DFT results

We ran r2SCAN on neutral B at an interstitial site in RuRh2Al3 (space group P4/mmm, tetragonal) (24-atom host supercell) and found that its density of electronic states g(E) within roughly 0.4 eV on either side of the Fermi level is 0.235 states/eV per atom.
When Pb at the Zr position (17-fold site) in Zr5Ga3O (space group P63/mcm, hexagonal) (1/20 substitution) is calculated with r2SCAN, the density of electronic states g(E) within roughly 0.4 eV on either side of the Fermi level is 0.561 states/eV per atom.
When PuNiGa (space group P31m, trigonal) is calculated with HSE06 (remark: not the ground state), the density of electronic states g(E) within roughly 0.4 eV on either side of the Fermi level is 0.484 states/eV per atom, the DOS spin polarization near E_F is 9.78 % and the maximum spin magnetic moment on a single atom is 4.698 μ_B.
We ran rVV10 on a neutral U antisite on the W site in UWB4 (space group Cmmm, orthorhombic) (24-atom host supercell) and found that its density of electronic states g(E) within roughly 0.4 eV on either side of the Fermi level is 0.788 states/eV per atom, its DOS spin polarization near E_F is 7.31 % and its maximum spin magnetic moment on a single atom is 0.746 μ_B.